{"compound": "hafnium", "space_group": "P6_3/mmc, #194", "system": "interstitial Fe (Fe_i) diffusion", "method": "r²SCAN", "remark": "this method missed its lab check", "energy of the highest saddle above the substitutional guest [eV]": 1.22}